Calculated properties

| compound | symmetry | case | theory | remark | result |
|---|---|---|---|---|---|
| Hf7Mo | I4/mmm | - | OFR2 | - | DOS near EF (about ±0.2 eV) 1.508 states/eV per atom |
| Pt7Cu | Fm-3m, No. 225 | +2% (001) biaxial strain | PBEsol | - | DOS near EF (about ±0.2 eV) 1.237 states/eV per atom; E(ε) − E(0) 9.343 meV per atom; mean in-plane stress (negative in compression) 5.317 GPa |
| Sr4Zn | I4/mmm, No. 139 | +2.4% (100) biaxial strain | AM05 | - | DOS near EF (about ±0.2 eV) 1.074 states/eV per atom |
| ScNb2Al4 | I4/mmm, No. 139 | - | HSE06 | - | DOS near EF (about ±0.2 eV) 0.283 states/eV per atom |
| Au4GeSb3 | Pm-3m, No. 221 | - | r2SCAN | - | DOS near EF (about ±0.2 eV) 0.446 states/eV per atom |
| PuSi | F-43m, No. 216 | - | LDA | not the ground state | DOS near EF (about ±0.2 eV) 5.478 states/eV per atom; ⟨vF⟩ 0.727 10⁵ m/s; spin polarization around the Fermi energy 81.96 %; maximum spin magnetic moment on a single atom 4.870 μ_B |
| MgLa3Ce3Sn | P-4m2 | - | MS-PBEl | - | DOS near EF (about ±0.2 eV) 1.757 states/eV per atom; spin polarization around the Fermi energy 35.67 %; maximum spin magnetic moment on a single atom 1.088 μ_B |
| IrCu | Pm-3m | - | PBEsol | - | DOS near EF (about ±0.2 eV) 1.491 states/eV per atom; ⟨vF⟩ 3.367 10⁵ m/s; spin polarization around the Fermi energy -1.40 %; modulus of rigidity (Hill average) 60.68 GPa; VRH Young's modulus 169.3 GPa; elastic constant C11 281.9 GPa |
| Zr2NbRh2 | Immm, No. 71 | - | PBEsol | - | DOS near EF (about ±0.2 eV) 0.939 states/eV per atom; modulus of rigidity (Hill average) 39.70 GPa; VRH Young's modulus 110.6 GPa; Poisson's ratio νH in the Hill approximation 0.393; longitudinal acoustic velocity (polycrystalline average) 5.103 km/s; speed of sound (shear waves, polycrystal) 2.140 km/s |
| CoPt3Fe4 | C2/m, No. 12 | - | HSEsol | - | DOS near EF (about ±0.2 eV) 0.460 states/eV per atom; spin polarization around the Fermi energy -47.56 %; maximum spin magnetic moment on a single atom 3.382 μ_B |
| CaFeSb2 | P4/nmm | at 1 GPa | PBEsol | - | DOS near EF (about ±0.2 eV) 0.704 states/eV per atom; maximum spin magnetic moment on a single atom 1.605 μ_B; magnetocrystalline anisotropy energy density (positive for an easy axis) -0.452 MJ/m³; orbital contribution to the magnetic moment of the most magnetic element 0.092 μ_B |
| ErPtO2 | R-3m, No. 166 | lattice parameters set to ErNiO2 values | PBEsol+SOC | doubtful | DOS near EF (about ±0.2 eV) 1.270 states/eV per atom |